DFT results

C16H10ZnN4O2 in P-1 by r²SCAN+D3(BJ) (remark: doubtful) → average electron effective mass 6.26 mₑ
FeCo3Ni3 in I4mm, tetragonal by LDA → cell volume per atom 10 Å^3/atom
CaIn2Te4 in I422, tetragonal by HSE06 → unit cell dimension a 8.234 angstrom, lattice constant c 7.076 angstrom, calculated density 5.401 g/cm3, average nearest-neighbor distance 2.905 angstrom, minimum distance from In to its nearest neighbors 2.808 angstrom, maximum distance from In to its first-shell neighbors 2.808 angstrom
MgLa2HfO6 in R-3, rhombohedral, on the lattice of MgLa2GeO6 by PBEsol → hole effective mass (harmonic mean over directions) 1.030 mₑ